r2SCAN predicts that Cu₂MoCl₆ in R3, No. 146 (remark: doubtful: it includes the strain energy of another functional's geometry) has a ΔHf of -0.90 eV per atom.

SevenNet-0 (machine-learned potential) predicts that TiPtO₄ in I4₁md, No. 109 has a ΔHf of -1.78 eV per atom.

r2SCAN predicts that Pd₃Au₇ in C2/m, No. 12 has a ΔHf of -0.10 eV per atom.

r2SCAN predicts that AgAu₃Cu₂Ga₄ in Amm2, No. 38 has a ΔHf of -0.05 eV per atom.

PBEsol predicts that Ta₃Mo₂Rh in P4/mmm, No. 123 has a ΔHf of -0.28 eV per atom.

MACE-MPA-0 (machine-learned potential) predicts that TiMo₂W₃PtAl in P1, No. 1 has a ΔHf of -0.21 eV per atom.

SevenNet-0 (machine-learned potential) gives Na₄LiRuO₄ in C2, No. 5 a ΔHf of -1.26 eV per atom.

HSE06 gives In₃Ga₂As₄Sb in Cm, No. 8 a ΔHf of -0.35 eV per atom.

LDA predicts that a sheet of HfVS2Te2 in P2/m (1 layer) (remark: doubtful: it includes the strain energy of another functional's geometry) has a ΔHf of -0.80 eV per atom.

PBEsol gives Sc₂Se₃ in Pnma, No. 62 a ΔHf of -1.67 eV per atom.

LDA gives HfNbTaTiC₄ in P-1, No. 2 (remark: doubtful: it includes the strain energy of another functional's geometry) a ΔHf of -0.88 eV per atom.

HSE06 predicts that Mg₂PdO₄ in Cmmm, No. 65 has a ΔHf of -1.79 eV per atom.